Computed values

| Formula | Case | Method | Remark | Stable defect charge at E$_{F}$ − E$_{V}$ = 0, with E$_{V}$ that of Al$_{0.25}$Ga$_{0.75}$N [e] | Favored charge state under n-type-limit conditions, E$_{F}$ = E$_{C}$ of Al$_{0.25}$Ga$_{0.75}$N [e] |
|---|---|---|---|---|---|
| an O vacancy near the interface of SiO2 on the polar faces of Al0.25Ga0.75N | 5.8 Å into the amorphous SiO2 from interface 2, the N face, (000-1), of Al0.25Ga0.75N against SiO2, at a site bonded to 2 Si | DFT (r2SCAN) | one site in one model; shallow levels aren't counted; a nearby site is lower; a lower state of another sort isn't counted | 2 | 0.00 |